DFT (r2SCAN) run on Al2 Bi1 Pd9 in P4/mmm, no. 123, Sn_{Bi} defect, 1 out of 4 finished: lattice constant a = 3.979 Å, lattice constant c = 11.64 Å, change in volume per atom = -0.229 %
DFT (PBEsol) run on RuNi4Ag3 in P1 finished: lattice constant a = 2.636 Å, lattice constant b = 4.867 Å, lattice constant c = 8.810 Å, density = 10.42 g/cm³, mean distance to the nearest neighbour = 2.489 Å, mean distance from Ni to its 12 nearest neighbours = 2.567 Å
DFT (r2SCAN) run on As1 I1 Sr2 in R-3m, no. 166, Ba_{Sr} defect, 1 out of 14 finished: lattice constant a = 4.632 Å, lattice constant c = 23.66 Å, mean distance from the doped site to its 3 nearest neighbours = 3.205 Å, change in volume per atom = 1.227 %
DFT (r2SCAN) run on Ti4Ni7Ge6 in Im-3m, Co substituting for Ni (6-fold site), 1 in 14 finished: lattice constant a = 7.654 Å, mean distance from the doped site to its 6 nearest neighbours = 2.377 Å, change in volume per atom = -0.363 %
DFT (r2SCAN) run on Ca1 Zn1 in R-3m, no. 166 finished: lattice constant a = 4.374 Å, lattice constant c = 20.96 Å
DFT (PBEsol) run on Mg1 O4 Zn3 in Pm, no. 6 finished: lattice constant a = 5.193 Å, lattice constant b = 3.256 Å, lattice constant c = 5.609 Å, β of the conventional cell = 90.00 °
hybrid DFT (HSE06) run on O4 Y2 Zn1 in C2/m, no. 12, Lu_{Y} defect (site 2 of 2), 1 out of 8 finished: lattice constant a = 13.36 Å, lattice constant b = 3.523 Å, lattice constant c = 9.709 Å, mean distance from the doped site to its 7 nearest neighbours = 2.320 Å, change in volume per atom = -0.595 %
DFT (PBEsol) run on K2AsPH2 in P1 finished: lattice constant a = 4.987 Å, lattice constant b = 5.971 Å, lattice constant c = 6.013 Å, density = 2.024 g/cm³, mean distance to the nearest neighbour = 1.892 Å, mean distance from P to its nearest neighbour = 1.463 Å
DFT (PBEsol) run on Si4Ge3Sn in Pmm2, under +4.5% of biaxial strain in the (010) plane ({110} on the underlying cubic axes) finished: lattice constant a = 4.187 Å, lattice constant b = 7.869 Å, lattice constant c = 5.907 Å
DFT (PBEsol) run on In1 Pd1, (001) slab, with a thickness of about 10 Å finished: lattice constant a = 5.193 Å, lattice constant b = 5.193 Å, mean distance to the nearest neighbour = 2.689 Å, height between the outermost atoms = 8.643 Å
DFT (r2SCAN) run on P2 S3 Sb1 Y6 in P-1, no. 2, Cl_{S} defect (site 2 of 2), 1 out of 9 finished: lattice constant a = 4.031 Å, lattice constant b = 8.108 Å, lattice constant c = 9.014 Å, mean distance from the doped site to its 6 nearest neighbours = 3.015 Å, change in volume per atom = 0.478 %
DFT (r2SCAN) run on Ti3AlN2 MAX phase, Bi_{Ti} defect (6-fold site), 1 out of 24 finished: lattice constant a = 3.016 Å, lattice constant c = 18.62 Å, mean distance from the doped site to its 6 nearest neighbours = 2.336 Å, change in volume per atom = 3.186 %
DFT (r2SCAN) run on Ca2Zn3Al in P63/mmc finished: lattice constant a = 5.616 Å, lattice constant c = 8.727 Å, density = 4.225 g/cm³, mean distance to the nearest neighbour = 2.860 Å, mean distance from Zn to its 12 nearest neighbours = 3.003 Å
r²SCAN+D3(BJ) run on Hf2 S1 Se3 in P3m1, no. 156 finished: lattice constant a = 3.718 Å, lattice constant c = 12.23 Å
DFT (r2SCAN) run on N6 Nb3 Ta2 V1 in P-6m2, no. 187 finished: lattice constant a = 2.939 Å, lattice constant c = 16.55 Å
DFT (r2SCAN) run on Ca1 La1 P2 Pd5 in P4/mmm, no. 123 finished: lattice constant a = 4.227 Å, lattice constant c = 8.729 Å